1. InV₃ (P4/mmm, tetragonal): r²SCAN average DOS within approximately ±0.4 eV of the Fermi level 0.745 states/eV per atom, highest zone-center phonon frequency of the computed cell 300.5 1/cm
2. Al₃HfN₃Zr₅ (Cm, monoclinic): r²SCAN average DOS within approximately ±0.4 eV of the Fermi level 0.376 states/eV per atom
3. Ba4ZnCd (Cmmm): GGA-PBEsol average DOS within approximately ±0.4 eV of the Fermi level 1.005 states/eV per atom
4. Al₆AsPS₄ (C2/m, monoclinic): HSE average DOS within approximately ±0.4 eV of the Fermi level 0.242 states/eV per atom
5. Ca2Ni2Ga (C2/m): GGA-PBEsol average DOS within approximately ±0.4 eV of the Fermi level 0.584 states/eV per atom
6. LaO (Fddd): LDA average DOS within approximately ±0.4 eV of the Fermi level 0.463 states/eV per atom
7. AlCo₄Ga₅Ir₂ (I4/mmm, tetragonal): GGA-PBEsol average DOS within approximately ±0.4 eV of the Fermi level 0.451 states/eV per atom, spin polarization near EF 10.22 %, maximum site-projected spin moment 0.276 μ_B
8. Zr4Si7Ge (Cm): r²SCAN average DOS within approximately ±0.4 eV of the Fermi level 0.269 states/eV per atom, highest zone-center phonon frequency of the computed cell 431.5 1/cm, mixing energy relative to ZrSi₂ and ZrGe₂ in the Cmcm structure 8.414 meV/atom
9. PtAu2Cu9 (P-3m1): HSE average DOS within approximately ±0.4 eV of the Fermi level 0.196 states/eV per atom
10. CoRh₅ (P4/mmm, tetragonal), at 6 gigapascals: r²SCAN (remark: doubtful) average DOS within approximately ±0.4 eV of the Fermi level 1.223 states/eV per atom
11. Hf₂MoPd (Cmmm, orthorhombic): vdW-DF3-opt2 average DOS within approximately ±0.4 eV of the Fermi level 0.675 states/eV per atom
12. STaTe (F-43m, cubic): r²SCAN average DOS within approximately ±0.4 eV of the Fermi level 0.718 states/eV per atom